Computed values

crystal	symmetry	system	method	remark	result
NbSi2	P6222	dissolved W, rich limits set by the pure elements or spontaneous vacancies, ignoring other compounds	RPBE on r²SCAN geometries	not checked against measurements	equilibrium activation energy of diffusion as an interstitial, from its most stable site (Nb-rich) 4.95 eV; equilibrium activation energy of diffusion as an interstitial, from its most stable site (Si-rich) 6.53 eV
N_O-H complex near the a-SiO2/a-InGaZnO4 interface	-	depth in a-InGaZnO4 = 6.3 Å, relative to interface 2	HSE06 hybrid DFT	one site in one model; the passivant doesn't stay bonded at the defect; this method missed its lab check	isotropic N-14 hyperfine coupling of the atom with the most spin (charge state +3) 39.8 MHz
c-boron nitride	-	S–O defect pair (S_{N}–O_{N}), charge +1, spin 1/2, about Cs symmetry, nucleus: B with 3 N at 1.53 to 1.54 Å and 1 S at 1.78 Å, 2.66 Å from the atom with the most spin	r²SCAN on HSE06 geometries	this charge is never the stable one	quadrupole coupling eQVzz/h of ¹¹B 0.79 MHz; net spin on the atom (in its Voronoi cell) 0.038 electrons
reaction Ni(iPr-dad)2* + O* → Ni(CH3CH(CH3)NCHCHNC(CH3)CH3)(iPr-dad)* + OH* on Ni(111)	-	iPr-dad: 1,4-diisopropyl-1,4-diazabutadiene	RPBE//rev-vdW-DF2	-	activation barrier from the separately adsorbed reactants 1.31 eV
diamond cubic elemental silicon	Fd-3m	Zn–Se defect pair (Zn_{Si}–Se_{Si}), charge +1, spin 1/2, about Cs symmetry, nucleus: Se with 3 Si at 2.44 to 2.45 Å and 1 Zn at 2.62 Å, part of the defect, 3.99 Å from the atom with the most spin	r²SCAN on HSE06 geometries	probably depends on the cell's size	net spin on the atom (in its Voronoi cell) 0.005 electrons
zinc-blende ZnS	F-43m	H–H defect pair (H_{i}–H_{i}), charge 0, D2d symmetry, atom: the other of the defect's two H, with 1 H as neighbours	r2SCAN meta-GGA	-	on-site force constant (stiffest axis, with all other atoms held) 34.4 eV/Å²; on-site force constant (middle axis, with all other atoms held) 1.80 eV/Å²; on-site force constant (softest axis, with all other atoms held) 0.52 eV/Å²; harmonic zero-point energy with H less that with D 60 meV
an intermediate of the gas-phase oxygen transfer Ru(CO)3 + N2O → RuO(CO)3 + N2	-	singlet, in which the incoming O or N is bound to a CO's carbon, off the path	ωB97X-D3(BJ)	-	entropy at 298 K and 1 bar relative to the separated reactants -150.1 J/(mol K); Ru-N distance (additional bond between the two reactants) 2.11 Å; Ru-N Mayer bond order (additional bond between the two reactants) 0.28; C-O distance (additional bond between the two reactants) 1.19 Å; C-O Mayer bond order (additional bond between the two reactants) 1.99; total Hirshfeld charge on the first reactant's atoms 0.12 e
amorphous In-Ga-Zn-O (In:Ga:Zn = 2:3:1)	-	O atom (bonded to 2 In and 1 Ga; 1.70 Å from the defect) at interstitial H (charge -1; as a hydroxyl; nearest metals Ga at 2.5 Å, In at 2.7 Å, In at 2.8 Å, In at 3.0 Å and Ga at 3.0 Å)	r2SCAN meta-GGA	not checked against measurements; a learned potential made the glass; it may ionize in a larger cell; metals trap two of the electrons, and in HSE06 such forms are almost never as stable as charge +1; without the cell's charged background, about 0.2 eV higher per unit of positive charge; with the core hole its sign may differ	initial-state O 1s binding-energy shift (relative to its element's mean in the defect-free film) -0.37 eV; initial-state O 1s binding-energy shift (relative to the same atom without the defect) -0.23 eV
ZrF3-NH2 + HF/H3O⁺ reaction (aq, Zr–N cleavage, cluster model of oxidized Zr nitride surface)	-	3 additional explicit water molecules, 1 M preassociated etchant, incoming ligand binds to the metal first	LC-ωPBE-D3(BJ)/SMD//B3LYP-D4	this method missed its lab check; includes the metal's uptake of water; the metal may hold too few waters	Gibbs energy of the reactant complex relative to the separated reactants (25 °C) -156.1 kJ/mol; Gibbs energy of the first transition state relative to the separated reactants (Zr-F forms and H transfer, 25 °C) -138.4 kJ/mol; Gibbs energy of the intermediate relative to the separated reactants (with the bond whole and a new group other than water on the metal, 25 °C) -175.4 kJ/mol; Gibbs energy of the second transition state relative to the separated reactants (Zr-N breaks and H transfer, 25 °C) -118.9 kJ/mol; Gibbs energy of the product complex relative to the separated reactants (25 °C) -225.0 kJ/mol
cation-codoped polar orthorhombic ZrO2 containing Ca (6.25% of cation sites) and Mo (6.25% of cation sites)	-	stress-free, Zr28Ca2Mo2O64 SQS supercell, one configuration	DFT-LDA	-	mean static permittivity (at fixed strain) 26.9; static permittivity along the long axis a (at fixed strain) 22.7; static permittivity along b (at fixed strain) 29.0; static permittivity along the polar axis c (at fixed strain) 29.0
cubic cobalt disilicide	Fm-3m	randomly distributed Cl_Co substitutional defects, concentration 9% on the cobalt sublattice, 2.9 per 100 sites overall	DFT (PBEsol)	many defects may have changed form on relaxing	root-mean-square displacement of the atoms from their lattice sites 0.20 Å; largest principal strain against the perfect crystal at equal volume (in any cell, uncertain by up to 2 points) 0.8 %
A-type lanthanum(III) oxide	-	Ni incorporated on the La sublattice, charge 0, spin 3/2, about C3v symmetry, nucleus: La with 7 O at 2.34 to 2.74 Å, 3.34 Å from the atom with the most spin, mean of 3 alike	DD-PBE0 on HSE06 geometries	hardly checked against measurements for such a metal; the isotropic part lacks core polarization	isotropic ¹³⁹La hyperfine coupling a -1.47 MHz; axial ¹³⁹La hyperfine coupling b (A∥ = a + 2b) 0.33 MHz